Simulation summary

Calculations on a Sb_Zn center in sphalerite ZnSe (charge +1, no free-carrier scattering, 1e20 defects/cm³) with PBEsol (partly with r2SCAN force constants) + T-matrix and Boltzmann transport (remark: the same calculation in r2SCAN missed its lab check on dopants that give free carriers; the defect's scattering is probably a little low; from a small supercell, whose images affect the defect strongly) yield a lattice thermal conductivity at 200 K of 13.1 W/(m K), a lattice thermal conductivity at 400 K of 7.36 W/(m K) and a lattice thermal conductivity at 600 K of 5.04 W/(m K).
With PBEsol (partly with r2SCAN force constants) + T-matrix and Boltzmann transport, we obtain for interstitial As in MgO (space group Fm-3m) (charge -1, no free-carrier scattering, 1e20 defects/cm³) (remark: the same calculation in r2SCAN missed its lab check on dopants that give free carriers; the defect's scattering is probably a little low) a lattice thermal conductivity at 200 K of 36.2 W/(m K), a lattice thermal conductivity at 400 K of 23.5 W/(m K) and a lattice thermal conductivity at 600 K of 16.9 W/(m K).
With r2SCAN + T-matrix and Boltzmann transport, we obtain for a W_Ge center in tetragonal GeO2 (charge +2, no free-carrier scattering, 1e20 defects/cm³, averaged over directions) (remark: this method missed its lab check on dopants that give free carriers; the defect's scattering is probably a little low) a lattice thermal conductivity at 200 K of 52.5 W/(m K), a lattice thermal conductivity at 400 K of 27.3 W/(m K) and a lattice thermal conductivity at 600 K of 18.7 W/(m K).
With r2SCAN + T-matrix and Boltzmann transport, we obtain for a Gd_In center in bixbyite In2O3 (C2-symmetric In site, neutral, 1e20 defects/cm³) (remark: this method missed its lab check) a lattice thermal conductivity at 200 K of 21.2 W/(m K), a lattice thermal conductivity at 400 K of 9.28 W/(m K) and a lattice thermal conductivity at 600 K of 6.19 W/(m K).
With r2SCAN + T-matrix and Boltzmann transport, we obtain for a Be_Ga center in monoclinic Ga2O3 (tetrahedral Ga site, charge +1, no free-carrier scattering, 1e20 defects/cm³, averaged over directions) (remark: this method missed its lab check on dopants that give free carriers; the defect's scattering is probably a little low) a lattice thermal conductivity at 200 K of 20.7 W/(m K), a lattice thermal conductivity at 400 K of 10.8 W/(m K) and a lattice thermal conductivity at 600 K of 7.46 W/(m K).
With HSE06 (partly with r2SCAN force constants) + T-matrix and Boltzmann transport, we obtain for a Si_In center in wurtzite InN (charge +1, no free-carrier scattering, 1e20 defects/cm³, averaged over directions) (remark: the same calculation in r2SCAN missed its lab check on dopants that give free carriers; the defect's scattering is probably a little low) a lattice thermal conductivity at 200 K of 97.4 W/(m K), a lattice thermal conductivity at 400 K of 51.3 W/(m K) and a lattice thermal conductivity at 600 K of 35.5 W/(m K).
With PBEsol (partly with r2SCAN force constants) + T-matrix and Boltzmann transport, we obtain for a Ca_C center in 4H-SiC (space group P6_3mc) (4H polytype, hexagonal (h) C site, charge +2, Ca relaxed off the site, no free-carrier scattering, 1e20 defects/cm³, averaged over directions) (remark: the same calculation in r2SCAN missed its lab check on dopants that give free carriers; the defect's scattering is probably a little low; may not be converged in the phonon mesh; rough, as its electronic state depends on the k-points) a lattice thermal conductivity at 200 K of 217 W/(m K), a lattice thermal conductivity at 400 K of 102 W/(m K) and a lattice thermal conductivity at 600 K of 72.5 W/(m K).
Calculations on a Na_i center in wurtzite ZnO (space group P6_3mc) (charge +1, no free-carrier scattering, 1e20 defects/cm³, averaged over directions) with r2SCAN + T-matrix and Boltzmann transport (remark: this method missed its lab check on dopants that give free carriers; the defect's scattering is probably a little low) yield a lattice thermal conductivity at 200 K of 50.3 W/(m K), a lattice thermal conductivity at 400 K of 25.1 W/(m K) and a lattice thermal conductivity at 600 K of 16.4 W/(m K).